rev-vdW-DF2 predicts that S in place of one Zr atom 4.6 Å below the Si-terminated ZrSi2(021) surface (axes c < a < b, S relaxes off the site) (remark: this method missed its lab check on pure metals) has an E$_{sub}$ (S from H$_2$S(g) − H$_2$(g), Zr to Zr(s)) of 3.85 eV.